Calculated properties

tetragonal C₄NbTa₂Ti in No. 123 / rMS-RPBEl / N(E) within ~0.4 eV of E_F: 0.312 states/eV per atom
tetragonal Au₂PtZn in No. 99, Mg dopant on a Zn site, 1 in 8 / DFT (LDA) / N(E) within ~0.4 eV of E_F: 0.309 states/eV per atom
CrMo2Co5 in Cmmm / DFT-r2SCAN (remark: doubtful) / N(E) within ~0.4 eV of E_F: 0.763 states/eV per atom / spin polarization P close to the Fermi level: -0.95 % / G_Hill: 109.0 GPa / polycrystalline Young's modulus (Hill): 268.6 GPa / maximum local spin moment: 1.700 μ_B / ν_VRH: 0.232
hexagonal Se₆TaTe₂W₃ in No. 187, neutral vacancy on the Te sublattice, 36-atom cell / rVV10 / N(E) within ~0.4 eV of E_F: 0.252 states/eV per atom
FeRhNi6 in P-6m2, neutral Fe-on-Ni antisite (site 2 of 2), 24-atom cell / mBEEF / N(E) within ~0.4 eV of E_F: 0.837 states/eV per atom / spin polarization P close to the Fermi level: -59.38 % / total spin moment m_s of the cell: 27.99 μ_B / maximum local spin moment: 3.203 μ_B
Nb3Ru4Ga in R-3m, Pd substituting for Ru (next to 3 Ga, 5 Nb and 6 Ru), 25% Pd / M11-L / N(E) within ~0.4 eV of E_F: 0.637 states/eV per atom
tetragonal BiCa₄OPt in No. 107, neutral Ca on the Bi site, 35-atom cell / HISS / N(E) within ~0.4 eV of E_F: 0.323 states/eV per atom
cubic AuCu₄Er in No. 216 / OFR2 / N(E) within ~0.4 eV of E_F: 1.153 states/eV per atom / spin polarization P close to the Fermi level: -56.12 % / maximum local spin moment: 2.604 μ_B
trigonal IrSn in No. 164, Y dopant on an Ir site, 1 in 18 / BEEF-vdW / N(E) within ~0.4 eV of E_F: 0.440 states/eV per atom
Nb6PdGa in Pm-3, Si substituting for Ga, 1 in 4 / AM05 / N(E) within ~0.4 eV of E_F: 1.203 states/eV per atom
orthorhombic NbRuTiW in No. 47, neutral vacancy on the W sublattice, 32-atom cell / DFT (LDA) / N(E) within ~0.4 eV of E_F: 0.686 states/eV per atom
rhombohedral AuMg₂Zn₃ in No. 166, Cu dopant on a Mg site, 1 in 8 / optPBE-vdW (remark: doubtful) / N(E) within ~0.4 eV of E_F: 0.230 states/eV per atom
CaNbGe in I4/mmm / DFT-r2SCAN / N(E) within ~0.4 eV of E_F: 0.583 states/eV per atom
monoclinic AuBi₆Pt in No. 12, neutral vacancy on the Pt sublattice, 32-atom cell / r2SCAN+SOC / N(E) within ~0.4 eV of E_F: 0.462 states/eV per atom
C15 Co₂Ti in No. 227, Ca dopant on a Co site, 1 in 16 / TASK / N(E) within ~0.4 eV of E_F: 1.296 states/eV per atom
monoclinic ordered NbMoS₁.₅Se₂.₅ in No. 8, As dopant on a Se site (site 1 of 5), 1 in 15 / DFT (LDA) / N(E) within ~0.4 eV of E_F: 0.488 states/eV per atom
AuNi5Se8 in I-4m2 / r2SCAN+SOC / N(E) within ~0.4 eV of E_F: 0.595 states/eV per atom
trigonal AgAl in No. 147, neutral Ag on the Al site, 36-atom cell / DFT-HSE06 / N(E) within ~0.4 eV of E_F: 0.201 states/eV per atom
Ca3Pt7Al2 in C2/m, neutral Pt vacancy (7-fold site), 36-atom cell / DFT-HSE06 / N(E) within ~0.4 eV of E_F: 0.317 states/eV per atom
hexagonal Cu₆InSn in No. 187 / DFT-PBEsol / N(E) within ~0.4 eV of E_F: 0.290 states/eV per atom
tetragonal Ga₂InTi₅ in No. 140, neutral vacancy on the Ga sublattice, 32-atom cell / DFT (LDA) / N(E) within ~0.4 eV of E_F: 1.232 states/eV per atom
tetragonal LaNiO₄Sr in No. 107, Cd dopant on a Ni site, 1 in 5 / DFT-HSE06 / N(E) within ~0.4 eV of E_F: 0.076 states/eV per atom / spin polarization P close to the Fermi level: 100 % / total spin moment m_s of the cell: 3 μ_B / maximum local spin moment: 0.945 μ_B
Zr3Pd2Al in P4/mmm / DFT-r2SCAN / N(E) within ~0.4 eV of E_F: 0.856 states/eV per atom
tetragonal GePd₈ in No. 139, neutral Ge on the Pd site (next to 2 Ge and 10 Pd), 27-atom cell / HSE12s / N(E) within ~0.4 eV of E_F: 0.598 states/eV per atom